Simulation summary

r²SCAN+rVV10 on r²SCAN geometries predicts that one impact of a neutral 25 eV Cl atom on restructured bare β-Si3N4(0001) surface (incident along the normal, on a line that passes 1.78 Å from N 0.8 Å below the top and 0.46 Å from Si 1.9 Å below the top, slab at 0 K) (remark: not checked against measurements; one trajectory, not a mean) has a residual energy change of the relaxed slab with the Cl and everything it emitted, at rest, versus the pristine slab and the isolated projectile of -1.81 eV.
HSE06 predicts that molybdenum substituting for indium in tetragonal ordered In0.5Al0.5P [P-4m2] has a zero-phonon line energy E_ZPL for capture of an electron by the defect with charge +1 of 1.19 eV, a reorganization energy for electron capture by the q = +1 defect of 0.24 eV, an average vibrational quantum for electron capture by a centre of charge +1 of 36 meV, a S (Huang–Rhys, lower bound) for e⁻ capture at q = +1 of 6.7, a classical barrier for electron capture by multiphonon emission at a center of charge +1 of 0.93 eV and a vertical emission energy for radiative electron capture by the +1 state of 0.94 eV.
r²SCAN on r²SCAN+rVV10 geometries gives a C atom (bonded to 3 H and C) of intact adsorbed EtOH on (0001)-oriented AlN with three-quarters of a monolayer of fluorine atoms, referenced to the topmost aluminum layer (coverage 1.00 per nm²) (remark: the slab has an unscreened polarization field; a bond of the surface opens) a Bader atomic charge q(C) in the electronic ground state of -0.01 e, a Bader charge of C with the core hole (hole charge included) of -1.12 e and a Bader electron gain ΔN of the adsorbate in response to core ionization (overestimates the transferred charge) of 0.08.
r²SCAN-D4//ωB97X-D3(BJ) predicts that the gas-phase protolysis AlH(CH3)2 + HN(CH3)2 → AlH(N(CH3)2)(CH3) + CH4 (remark: the same calculation in ωB97M-V missed its lab check on activation energies) has an enthalpy barrier at 298 K with respect to the free reactants on the singlet potential energy surface of -12.9 kJ/mol.
r2SCAN gives cubic AlP [F-43m] a q_Bader(P), 4-fold Al-coordinated site of -2.12 e and a q_Bader(Al), 4-fold P-coordinated site of 2.12 e.
LC-ωPBE-D3(BJ)/SMD//B3LYP-D4 gives Ge-Ge bond cleavage in GeH2(GeH3)-GeH3 (a cluster model of germanium) by HF2⁻ in aqueous solution (6 further explicit waters, etchant at 1 mol/L, direct path with no adduct) (remark: this method missed its lab check) a ΔG(separated reactants → reactant complex) at 25 °C of 24.6 kJ/mol, a free energy at 25 °C of the bond-cleaved intermediate with a new group on the centre, relative to the isolated reactants of 166.2 kJ/mol, a G(TS2) − G(separated reactants) for H transfer at 25 °C of 157.3 kJ/mol and a relative Gibbs energy of the post-reaction complex (25 °C, separated reactants as zero) of 35.8 kJ/mol.
rev-vdW-DF2//r²SCAN+rVV10 gives the ligand transfer F* + HBr → Br* + HF, which hands Br to the added Zr atom (originally bonded to 6 F) on β-ZrF4(100) with one added ZrF4 unit (1.54 nm² cell) (remark: r2SCAN+rVV10 missed its lab check on barriers) an Ea from the adsorbed state of 0.37 eV, a TS energy relative to separated reactants of -0.03 eV and a reverse activation energy from the adsorbed products of 0.13 eV.
LAK with a full core hole on r²SCAN geometries gives an O atom (neighbours Ga at 1.86 Å (which has 4 O), In at 2.03 Å (4 O), Zn at 2.07 Å (4 O); 2.88 Å from the defect) at an O vacancy (charge +2; the missing O was bonded to 4 In; nearest metals In at 2.2 Å, In at 2.5 Å, In at 2.6 Å, In at 2.7 Å and In at 3.1 Å) in amorphous In-Ga-Zn-O (In:Ga:Zn = 3:1:1) (1 eV broadening, energy scale calibrated to ZnO's measured peak) (remark: not checked against measurements; a learned potential made the glass) an O K-edge XAS peak cross-section (1st of 4 peaks) of 0.27 Mb, an absolute height of the 2nd of 4 peaks in the oxygen K-edge absorption spectrum of 1.04 Mb, an O K-edge absorption cross section at the 3rd of 4 peaks of 0.55 Mb and an O K-edge XAS intensity at the top of peak 4 of 4 (as a cross section) of 0.48 Mb.
r2SCAN predicts that a Zn atom (bonded to 4 O; 3.34 Å from the defect) at interstitial H (charge -1; as H on metal; nearest metals Zn at 1.7 Å, Zn at 2.0 Å, In at 2.0 Å, In at 2.8 Å and Zn at 3.3 Å) in a-InZnO (In:Zn = 1:2) (remark: not checked against measurements; a learned potential made the glass; it may ionize in a larger cell; usually not the lowest form at this charge; without the cell's charged background, about 0.2 eV higher per unit of positive charge; with the core hole its sign may differ) has an initial-state chemical shift of the Zn 1s binding energy from its mean in the defect-free film of 0.12 eV and an initial-state ΔBE(Zn 1s) vs. the same atom without the defect of -0.25 eV.
TASK gives a V_O–2H complex near the Al2O3/As-terminated In0.5Ga0.5As(001) interface (1.0 Å into the amorphous Al2O3 from interface 1, the upper As-terminated (001) face of In0.5Ga0.5As against Al2O3) (remark: one site in one model; includes a wider rearrangement of the stack; the same calculation in HSE06 missed its lab check) a Fermi level position above the In0.5Ga0.5As VBM where the stable charge state changes between 0 and -2 of 0.66 eV.
r²SCAN on r²SCAN+rVV10 geometries gives a surface Hf atom (bonded to 6 O, and to Cl of the adsorbate; 1.1 Å below the adsorbate-free surface's top heavy atom) beside intact adsorbed ZrCl4 on clean m-HfO2(001) (coverage 0.95 per nm²) (remark: the surface is metastable, as it has a lower form; partly dissociated, with a bond stretched by over 18%; a bond of the surface opens) a Bader atomic charge q(Hf) in the electronic ground state of 2.63 e and a Bader charge of Hf with the core hole (hole charge included) of 2.76 e.
r2SCAN predicts that an O atom (bonded to 4 In; 3.98 Å from the defect) at an O vacancy with one H 3.7 Å away (charge +1; as H on metal; the missing O was bonded to 3 In and 2 Zn; the metals nearest to the vacant site are Zn at 2.2 Å, In at 2.2 Å, In at 2.3 Å, In at 2.5 Å and Zn at 2.5 Å) in amorphous In-Ga-Zn oxide (In:Ga:Zn = 2:1:3) (remark: such values missed their lab check; a learned potential made the glass) has a ¹⁷O NMR quadrupolar coupling parameter C_Q of -2.25 MHz and an electric-field-gradient (EFG) asymmetry η of 0.59.
ωB97M-V//r²SCAN+rVV10 with a CCSD(T) cluster correction predicts that the reaction H(g) + SiH2Cl* → SiH2* + HCl(g) (abstraction by a radical) at a surface C atom at a step's edge on otherwise H-passivated 4H-SiC(0001) surface with bilayer-high steps (a neighbouring C bears H, 2.62 nm² cell) (remark: r2SCAN+rVV10 missed its lab check on barriers) has an Ea from the adsorbed state of 0.89 eV, a transition state energy with respect to the isolated reactants of 0.73 eV, a reverse activation energy from the adsorbed products of 0.74 eV and an energetic span δE, max(Ej − Ei) with state j after state i, desorption included of 0.89 eV.
HISS predicts that a Ga vacancy with added 2 H near the interface of Al2SiO5 on GaN(0001) (3.5 Å into the GaN from interface 1, the Ga face, (0001), of GaN against Al2SiO5) (remark: one site in one model; a metastable level in HSE06; the same calculation in HSE06 missed its lab check) has a Fermi level position above the GaN VBM where the stable charge state changes between 0 and -1 of 1.76 eV.
ωB97X-D3(BJ) gives the gas-phase protolysis Al(CH3)3 + CH3CH2OH → Al(CH3CH2O)(CH3)2 + CH4 a singlet TS entropy relative to isolated reactants (T = 298 K, p = 1 bar) of -171.7 J/(mol K) and a ΔE_ZPE (singlet TS minus separated reactants) of -1.7 kJ/mol.
PBEsol gives the band of the bend of OH bonded to three La (the highest in wavenumber of 3 such; one mode per cell) at the reacting site after the step O-H* + HfCl4 → O-HfCl3* + HCl on hydroxylated hexagonal La2O3(0001) with 10.0 × 10¹⁴ OH per cm² (1.2 nm² cell) (remark: not checked against measurements; one of several forms of this termination; the product may have lower forms) an infrared intensity I⊥ (per cell, field perpendicular to the surface plane) of 0.2 km/mol.
PBEsol on HSE06 geometries predicts that substitutional aluminum complexed with substitutional tin in cubic C [Fd-3m] (charge 0, spin 1/2, about Cs symmetry, nucleus: Sn with 6 C at 1.95 to 2.42 Å and 1 Al at 2.32 Å, part of the defect, 2.13 Å from the atom with the most spin) (remark: the isotropic part lacks core polarization) has an isotropic ¹¹⁹Sn hyperfine coupling constant A_iso of -414 MHz and a ¹¹⁹Sn dipolar hyperfine coupling T (A∥ = a_iso + 2T) of -29.6 MHz.
BEEF-vdW on rev-vdW-DF2 geometries predicts that an ordered monolayer of the aminosilane C14H16F17NSi (O-H* + R-SiMe2(NMe2) → O-SiMe2R* + HNMe2, R = 1H,1H,2H,2H-perfluorodecyl) on hydroxylated wurtzite ZnO(0001), with 5.6 bridging OH per nm² (remark: not checked against measurements; the polar slab has an unscreened field; a small difference, which magnifies errors) has a ΔE per added molecule (2.22 → 2.77 molecules/nm², ΔE < 0 favorable) of -2.0 eV.
CCSD(T) with measured sublimation enthalpies gives the reaction Ir(CH2CHCH2)3(g) + 3 HCHO(g) → Ir(s) + 3 CH2CCH2(g) + 3 CO(g) + 9/2 H2(g) a ΔH(298 K) of reaction of 3.50 eV.
HSE06 gives tungsten substituting for silicon in orthorhombic Si2CN4 [Aea2] (with the pure elements as reservoirs) (remark: a hybrid suits this metal reservoir poorly; not checked against measurements) a ΔEf(q = -2) with the Fermi energy at the VBM of 13.83 eV, a ΔEf(q = -3) with the Fermi energy at the VBM of 18.94 eV and a ΔEf(q = -4) with the Fermi energy at the VBM of 24.59 eV.
LAK on r²SCAN geometries predicts that a Ga atom (bonded to 4 O; 3.76 Å from the defect) at interstitial H (charge +1; as a hydroxyl; nearest metals In at 2.5 Å, In at 2.5 Å, In at 2.7 Å, Zn at 3.0 Å and In at 3.3 Å) in amorphous In-Ga-Zn-O (In:Ga:Zn = 2:1:2) (remark: such values missed their lab check; a learned potential made the glass) has a NQCC C_Q for Ga-71 of -10.6 MHz.
r2SCAN gives a Zn atom (bonded to 4 O; 3.47 Å from the defect) at interstitial H (charge -1; as H on metal; nearest metals In at 1.8 Å, In at 1.9 Å, Zn at 2.7 Å, Zn at 3.0 Å and In at 3.2 Å) in amorphous In-Ga-Zn-O (In:Ga:Zn = 2:1:1) (remark: not checked against measurements; a learned potential made the glass; usually not the lowest form at this charge; without the cell's charged background, about 0.2 eV higher per unit of positive charge; with the core hole its sign may differ) an initial-state chemical shift of the Zn 1s binding energy from its mean in the defect-free film of -0.18 eV and an initial-state ΔBE(Zn 1s) vs. the same atom without the defect of -0.67 eV.
ωB97M-V/SMD//B3LYP-D4 with no outer waters gives aqueous [WO2(C2HO4)(C2O4)(H2O)]⁻ (distorted octahedral, singlet, ligand bound by 3 carboxyl O, protonated at carboxyl O; ligand, in any protonation state: oxalate) a WBI_min(W–O_carboxyl) of 0.37, a highest WBI among the bonds from W to the ligand's carboxyl O atoms of 0.57, a WBI_min(W–O_oxo) of 1.70, a highest Wiberg bond index between tungsten and an oxo oxygen of 1.74 and a Wiberg bond index for W–O(aqua) of 0.21.
LDA gives perovskite BaZrO3 with 1 Mg for Zr and 2 Ta for Zr in 8 formula units (lowest arrangement found, stress-free, space group P4/m, pseudocubic axes a ≤ b ≤ c) (remark: the same calculation in PBEsol on the r2SCAN+rVV10 structure missed its lab check) an ε∞,aa of 4.89, a bb component of the electronic dielectric tensor of 4.89 and an ε∞ along c of 4.91.
r2SCAN predicts that beryllium substituting for indium complexed with phosphorus on the indium site in zinc-blende InP (charge +1, Cs symmetry, local vibrational mode: the 11th highest of 14 found about its light atoms, mostly of atoms other than the defect's Be and P, in a phonon gap) (remark: its lab check passed, but had no case like this; further local modes may be missing; the cell may be too small) has a mode frequency (harmonic) of 237 cm^-1.
harmonic transition-state theory on r²SCAN+rVV10//rev-vdW-DF2 gives chlorine loss from adsorbed SiClF (SiClF* → SiF* + Cl*) on the Mo/Si-terminated (110) slab of tetragonal MoSi2 (remark: the same calculation in rev-vdW-DF2 missed its lab check on barriers) a log10 of the forward rate constant in s⁻¹ at 200 °C of 10.8, a log10 of the forward rate constant in s⁻¹ at 300 °C of 11.2, a log10 of the forward rate constant in s⁻¹ at 400 °C of 11.5 and a common logarithm of the rate constant of the back reaction in s⁻¹ per site, at 300 °C and unit coverages of 9.4.
r²SCAN+rVV10 predicts that the polar Pca2₁ phase of HfO2 with 6.25 cat.% Sc and compensating vacancies on 1.56% of O sites ((111) film at -2% biaxial strain, one quasi-random Hf30Sc2O63 cell, uniform polarization reversal with the polar and spacer layers swapping roles) (remark: not checked against measurements) has an energy barrier for polarization reversal of 66.0 meV per formula unit, a reaction energy of polarization switching, E_final − E_initial, without dopant rearrangement of 15.4 meV per formula unit, a c-axis spontaneous polarization, half the polarization change on switching of 54.9 μC/cm2 and an out-of-plane spontaneous polarisation of 32.7 μC/cm2.
r²SCAN+rVV10 gives the reaction SiHCl2* → SiHCl* + Cl* (decomposition of an adsorbed fragment; the group's Cl moves to a surface Ge atom that is three or more bonds from its site, and its Si atom bonds to a surface Ge atom that is two bonds from its site) at the two atoms of one dimer (Ge-SiHCl2 and Ge-H) on otherwise clean Si(001)-2×1, with its top layer of Ge (2.36 nm² cell) (remark: this method missed its lab check on barriers; the reference surface relaxed to a lower form) an activation barrier of 0.79 eV and a barrier for the reverse reaction of 0.43 eV.
HSE06 ΔSCF on r²SCAN+rVV10 geometries gives an N atom (in a molecule with no bond to the surface; bonded to 2 C and Mo; accepting an H bond from O; one of 2 alike) of intact adsorbed Mo(NtBu)2(NMe2)2 on α-cristobalite SiO2(101) surface with 4.9 single silanol groups per nm² (coverage 0.61 per nm²) (remark: not checked against measurements) a N 1s binding energy shift with respect to N bonded to 2 C and Mo in vapour-phase Mo(NtBu)2(NMe2)2 of 0.85 eV.
BEEF-vdW on rescaled rev-vdW-DF2 geometries gives subsurface interstitial F under the Si/Ti-terminated TiSi(210) surface (axes b < c < a, the most weakly bound atom of an adsorbed layer of 5.1 F atoms/nm² (5 per cell), with the others left on the surface, most stable site up to 2.15 Å deep) (remark: the same calculation in rev-vdW-DF2 missed its lab check on pure metals) an E − E(F on surface) of 1.87 eV.
HISS predicts that an O vacancy near the interface of SiO2 on the polar faces of 4H-SiC (5.6 Å into the amorphous SiO2 from interface 2, the C face, (000-1), of 4H-SiC against SiO2, total charge 0, reaction: Si-Si + a free H atom → Si• + H-Si, or a bridge of H) (remark: one path at one site in one model; not checked against measurements) has a forward reaction barrier of 0.15 eV, a reverse energy barrier of 1.31 eV and a total-energy change from initial to final state of -1.16 eV.
DD-PBE0 on HSE06 geometries predicts that scandium substituting for magnesium complexed with titanium substituting for magnesium in rock-salt MgO (charge +1, spin 1, about C2v symmetry, nucleus: O with 5 Mg at 2.10 to 2.13 Å and 1 Ti at 2.13 Å, 2.13 Å from the atom with the most spin, mean of 2 alike) has an isotropic ¹⁷O HFCC of 0.36 MHz, a uniaxial hyperfine constant b of the oxygen-17 nucleus (A∥ = a + 2b) of -1.84 MHz, a quadrupolar coupling constant χ of oxygen-17 of 0.59 MHz and a Voronoi spin population of the atom of 0.032 electrons.